Simulation summary

[r2SCAN] Sc5Mg2Ni2Cu (space group P4/mbm): calculated band gap = 0.00 eV
[HSE06] GdHSe (space group P-6m2): calculated band gap = 2.34 eV
[HSE06] K2TlVSe4 (space group I-42m): calculated band gap = 2.12 eV
[HSE06] Rb3AuH6 (space group I4/mmm): calculated band gap = 2.30 eV
[HSE06] CsMgMn2Cl8 (space group P-3): calculated band gap = 0.00 eV
[r²SCAN+rVV10] K2PuCl6 (space group P-1): calculated band gap = 1.15 eV
[r²SCAN+U] Sr6CaMn4O13 (space group P2_1): calculated band gap = 2.42 eV
[HSE06] Tl2Ce2MnS6 (space group C2/m): calculated band gap = 1.48 eV